Formula	System	Functional	Remark	Transition level above valence band of amorphous Al2O3 (+1/-1) [eV]
Si replacing Al near the interface of an amorphous Al2O3 layer on amorphous SiO2	4-coordinated site (all O) in amorphous Al2O3, 1.7 Å away from interface 2	r2SCAN	one site in one model; the glass itself may hold the carrier; includes a wider rearrangement of the stack; not converged with the cell's size; an unsure charge correction; the same calculation in HSE06 missed its lab check	3.59